Simulation summary

[DFT (PBEsol)] aluminium selenide (I4_1md, #109): elastic Debye temperature = 226.6 K
[DFT (r2SCAN)] SnGe4SiN8 (I-4, #82): elastic Debye temperature = 614.6 K